Task: estimate the HSEsol result for the (001) facet of HfTiO<sub>4</sub> (space group P-42<sub>1</sub>m) (film thickness 18.5 Å).
Answer: electron affinity 1.98 eV

Q: What does DFT-r2SCAN give for YSc<sub>4</sub>Al<sub>2</sub>N<sub>7</sub> (space group Cm) (remark: doubtful: this method may have relaxed the cell to another structure than the given one)?
A: The volume is 11.3 Å³/atom.

Q: What does r²SCAN+rVV10 give for the (001) surface of Ti2NbN3 (space group I4/mmm) (19.2 Å film)?
A: The density of states within about 0.2 eV of the Fermi level is 0.417 states/eV per atom.

Task: estimate the optB88-vdW result for PbCd<sub>4</sub>Se<sub>5</sub> (space group Imm2).
Answer: hole mass (harmonic mean over directions) 2.094 m_e